Simulation summary

r2SCAN run on NaInGe (P4/nmm) finished: net magnetization = 0.00 μ_B/atom
HSE06 run on YFeO3 (R3m) finished: computed minimum direct energy gap = 3.14 eV; vs measured: YFeO3 (Pnma): band gap = 2.6 eV
r2SCAN+rVV10 run on TiCoNi2Sb4 (P3m1) finished: net magnetization = 0.01 μ_B/atom
r2SCAN run on Sr3AuPO2 (Pmm2) finished: ΔEf = -2.02 eV atom⁻¹
r2SCAN run on Mn3CoGe2 (P-6m2), (10-13)-oriented surface finished: surface energy = 1.21 J/m²
HSE06 run on MgZnSe2 (I-42d) finished: ΔEf = -1.13 eV atom⁻¹
r2SCAN run on Nb2In (P-3m1) finished: net magnetization = 0.00 μ_B/atom
r2SCAN run on CoNi3 (P63/mmc) finished: density ρ = 9.21 g/cm³, energy relative to competing phases = 37 meV atom⁻¹, energy of cohesion = 4.65 eV atom⁻¹, total density of states (TDOS) at EF = 1.29 per eV per atom